DFT results

With r²SCAN+rVV10, we obtain for the etch step (*O)SiF3 + HF(g) + H2O(g) → *OH + H2O(g) + SiF4(g) (HF breaking the last Si-O back bond, with H2O as the proton's relay; once the site has reacted with 2 HF) on α-quartz SiO2(10-10) with 7.6 vicinal silanols per nm² (1.31 nm² cell) (remark: not checked against measurements) an E_coads (both molecules before reaction, negative when bound) of -1.38 eV, a ΣE(isolated products) − ΣE(isolated reactants) of -0.19 eV, a reaction energy ΔE at the most favourable site found (isolated reactants to isolated products) of -0.24 eV, a reaction energy before product desorption (relative to isolated reactants) of -0.89 eV and a ΔE for desorbing both volatile reaction products of 0.70 eV.
Calculations on the etch step (*N)HfF3 + HF(g) + H2O(g) → *NH + HfF4(g) + H2O(g) (HF breaking the last Hf-N back bond, with H2O as the proton's relay; once the site has reacted with 2 HF; Hf in place of the reacting Si atom; the site also has a dative bond to *NH2) on (0001) face of beta-Si3N4 carrying 6.0 NH2 and 6.0 NH groups per square nanometer (computational cell spanning 1.50 nm² in the surface plane) with RPBE//r²SCAN+rVV10 (remark: not checked against measurements) yield an E_coads (both molecules before reaction, negative when bound) of -0.71 eV, a ΣE(isolated products) − ΣE(isolated reactants) of -0.54 eV, a reaction energy before product desorption (relative to isolated reactants) of -1.00 eV and a ΔE for desorbing both volatile reaction products of 0.46 eV.